Calculated properties

Sc2TaNbO8 in P2, neutral Sc vacancy (site 2 of 2), 24-atom cell, from the pure elements | optB88-vdW (remark: doubtful: it includes the strain energy of another functional's geometry) | E$_{form}$ 14.64 eV
TiTa$_3$NbC$_5$ in R3m, lead atom occupying a tantalum lattice site (PbTa) (site 3 of 3), Pb doping level: 16.7% | DFT-PBEsol | density of states N(E) averaged over approximately E$_F$ ± 0.4 eV 0.276 states/eV per atom
rhombohedral LaAlO3 in R-3c | DFT-PBE | E$_f$ -3.27 eV atom⁻¹; vs measured: formation enthalpy -1801.6 kJ/mol, or -3.7345 eV/atom (perovskite, 298 K)
WTiO$_4$ in Pmma, (100) slab, thickness t = 5.9 Å | DFT (LDA) (remark: doubtful: it includes the strain energy of another functional's geometry) | surface energy per unit area 1.29 J m-2
In2Al2N3P in Cm, (010) surface, 3.5 Å film | DFT-HSE06 | conduction band minimum below the vacuum level 3.32 eV
PtSe$_2$, neutral platinum vacancy (VPt) in a sheet, 36-atom supercell, Pt-rich conditions | PET-OMat-S (machine-learned potential) | E$_{form}$ 3.37 eV
TaSTe in I-4m2, (001) slab, thickness t = 15.7 Å | DFT-PBEsol | mean nearest-neighbour distance 2.549 Å | film thickness (nucleus to nucleus) 14.51 Å | shortest interatomic distance 2.352 Å
AlBAs$_2$ in P-4m2 | PW91 (remark: doubtful: it includes the strain energy of another functional's geometry) | BAs–AlAs mixing energy (F-43m endmembers as reference) 217.0 meV/atom
orthorhombic SnF$_2$, (001) slab, thickness t = 8.2 Å | DFT-PBEsol | theoretical band gap E$_g$ 3.58 eV
alpha-NaVO$_3$ in C2/c, (001) slab, thickness t = 8.4 Å | DFT-PBE | conduction band minimum below the vacuum level 3.63 eV
cuprite-type Ag2O in Pn-3m, (111) surface, 8.0 Å film | DFT (LDA) | conduction band minimum below the vacuum level 4.78 eV
ordered WS$_{1.5}$Se$_{0.5}$ in P-6m2, tantalum atom occupying a tungsten lattice site (TaW) (site 3 of 3), Ta doping level: 25% | DFT-r2SCAN (remark: doubtful: the moment doesn't fit the electron count, so bands are partly filled on this k-mesh) | net spin magnetisation per cell 0.531 μ_B | maximum spin magnetic moment on a single atom 0.307 μ_B